detailed balance with unit sticking on RPBE//rev-vdW-DF2 predicts that CH3CH(CH3)NCHCH3 on the Al-terminated (100) surface of NiAl (remark: the same calculation in rev-vdW-DF2 missed its lab check on binding energies) has a log10 of the desorption rate constant in s⁻¹ (200 °C) of 7.4, a log10 of the desorption rate constant in s⁻¹ (300 °C) of 9.4 and a log10 of the desorption rate constant in s⁻¹ (400 °C) of 10.7.

detailed balance with unit sticking on rev-vdW-DF2 predicts that SiBr3N(CH3)2 adsorbed on Si-terminated HfSi(210) (axes b < c < a) (remark: this method missed its lab check on binding energies) has a log10 of the desorption rate constant in s⁻¹ (200 °C) of 6.6, a log10 of the desorption rate constant in s⁻¹ (300 °C) of 8.5 and a log10 of the desorption rate constant in s⁻¹ (400 °C) of 9.8.

detailed balance with unit sticking on RPBE//rev-vdW-DF2 predicts that AlI(N(CH3)2)2 adsorbed on the Al-terminated (110) surface of D0₂₃ ZrAl3 (remark: the same calculation in rev-vdW-DF2 missed its lab check on binding energies; some starts fell apart, so it may be short-lived) has a log10 of the desorption rate constant in s⁻¹ (200 °C) of 4.9, a log10 of the desorption rate constant in s⁻¹ (300 °C) of 7.6 and a log10 of the desorption rate constant in s⁻¹ (400 °C) of 9.4.

detailed balance with unit sticking on optB88-vdW//rev-vdW-DF2 gives H2O2(ads) on Co(0001) (remark: the same calculation in rev-vdW-DF2 missed its lab check on binding energies; some starts fell apart, so it may be short-lived) a log10 of the desorption rate constant in s⁻¹ (200 °C) of 9.4, a log10 of the desorption rate constant in s⁻¹ (300 °C) of 10.3 and a log10 of the desorption rate constant in s⁻¹ (400 °C) of 11.0.

detailed balance with unit sticking on r²SCAN+rVV10//rev-vdW-DF2 predicts that RuH2(PF3)4 adsorbed on Al/Ru-terminated RuAl(110) (remark: the same calculation in rev-vdW-DF2 missed its lab check on binding energies; a pose with a barely broken bond is lower; some starts fell apart, so it may be short-lived; the slab's lower magnetic state isn't used) has a log10 of the desorption rate constant in s⁻¹ (200 °C) of 2.7, a log10 of the desorption rate constant in s⁻¹ (300 °C) of 5.4 and a log10 of the desorption rate constant in s⁻¹ (400 °C) of 7.2.

detailed balance with unit sticking on r²SCAN+rVV10//rev-vdW-DF2 predicts that Ni(iPr-dad)2 adsorbed on Al-terminated Ni2Al3(10-11) (iPr-dad: 1,4-diisopropyl-1,4-diazabutadiene) (remark: the same calculation in rev-vdW-DF2 missed its lab check on binding energies) has a log10 of the desorption rate constant in s⁻¹ (200 °C) of -8.8, a log10 of the desorption rate constant in s⁻¹ (300 °C) of -3.9 and a log10 of the desorption rate constant in s⁻¹ (400 °C) of -0.5.

detailed balance with unit sticking on optB88-vdW//rev-vdW-DF2 gives AlCp adsorbed on Al/Cu-terminated η2-CuAl(001) (axes b < c < a) (remark: the same calculation in rev-vdW-DF2 missed its lab check on binding energies) a log10 of the desorption rate constant in s⁻¹ (200 °C) of 2.0, a log10 of the desorption rate constant in s⁻¹ (300 °C) of 4.3 and a log10 of the desorption rate constant in s⁻¹ (400 °C) of 5.9.

detailed balance with unit sticking on RPBE//rev-vdW-DF2 gives HBr* on TiSi2(131) (C54 phase, Si/Ti termination, cell with a < b < c) (remark: the same calculation in rev-vdW-DF2 missed its lab check on binding energies; some starts fell apart, so it may be short-lived) a log10 of the desorption rate constant in s⁻¹ (200 °C) of 12.3, a log10 of the desorption rate constant in s⁻¹ (300 °C) of 12.6 and a log10 of the desorption rate constant in s⁻¹ (400 °C) of 12.8.